Within LAK on r2SCAN geometries, a Ga atom (bonded to 5 O; 3.06 Å from the defect) at an O vacancy with one H 2.7 Å away (charge -1; as H on metal; the missing O was bonded to 1 In, 1 Ga and 1 Zn; the metals nearest to the vacant site are In at 1.3 Å, Ga at 1.6 Å, Zn at 2.7 Å, In at 3.1 Å and Ga at 3.4 Å) in amorphous InGaZnO4 (cooled at 270 K/ps) (remark: such values missed their lab check; a learned potential made the glass; metals trap two of the electrons, and in HSE06 such forms are almost never as stable as charge +1) is found to have a nuclear quadrupole coupling constant C_Q of ⁷¹Ga of -14.3 MHz.